Computed values

We ran MACE-MPA-0 (machine-learned potential) on Al<sub>5</sub>Sb<sub>3</sub>As<sub>2</sub> (space group Cm, no. 8) and found that its lowest optical-branch frequency at the BZ center (negative for an imaginary mode) is 63.05 cm⁻¹. We ran PET-OMAD-S (machine-learned potential) on Hf<sub>2</sub>Nb<sub>2</sub>CN<sub>3</sub> (space group P4mm, no. 99) and found that its lowest optical-branch frequency at the BZ center (negative for an imaginary mode) is 103.1 cm⁻¹. We ran PET-OMAD-S (machine-learned potential) on MgO (space group P42/mnm) (-0.5% uniaxial strain along [110]) and found that its strain energy per atom is 0.129 meV per atom and its uniaxial stress σ (positive in tension) is -0.634 GPa. We ran HSE06 on CsCo<sub>2</sub>P<sub>2</sub> (space group I4/mmm, no. 139) (+1.6% [001] uniaxial strain) and found that its calculated E<sub>g</sub> is 0.00 eV. When Al<sub>2</sub>TaAsO<sub>8</sub> (space group Cmmm, no. 65) is calculated with SevenNet-l3i5 (machine-learned potential), the lowest optical-branch frequency at the BZ center (negative for an imaginary mode) is 88.49 cm⁻¹. When HfMoGe (space group Pnma, no. 62) (ε<sub>biax</sub> = +3% in the (100) plane) is calculated with HSE06, the mean density of states in a window of roughly ±0.4 eV centred on E<sub>F</sub> is 0.339 states/eV per atom, the strain energy per atom is 28.91 meV per atom and the average of the two in-plane principal stresses (tension taken as positive) is 8.784 GPa. We ran HISS on SrThF<sub>6</sub> (space group Fm-3m, no. 225) and found that its volume is 25.2 Å^3/atom. When CsLiCdSe<sub>2</sub> (space group I-4m2, no. 119) is calculated with PBEsol (remark: without LO-TO splitting), the maximum zone-center phonon frequency (no LO-TO splitting) is 306 cm⁻¹. We ran r2SCAN on Bi2SiO5 (space group Cmc21) and found that its lowest optical-branch frequency at the BZ center (negative for an imaginary mode) is 55.49 cm⁻¹, its mean high-frequency relative permittivity is 4.551 and its orientationally averaged refractive index in the long-wavelength limit is 2.133. We ran r2SCAN on BaS<sub>2</sub> (space group Immm, no. 71) and found that its lowest optical-branch frequency at the BZ center (negative for an imaginary mode) is 97.09 cm⁻¹. When BaSrPtGa (space group R3m) is calculated with MACE-MPA-0 (machine-learned potential), the formation energy per atom is -0.66 eV atom⁻¹. When Sc<sub>3</sub>YAlN<sub>5</sub> (space group I4mm, no. 107) is calculated with r2SCAN, the calculated E<sub>g</sub> is 0.49 eV.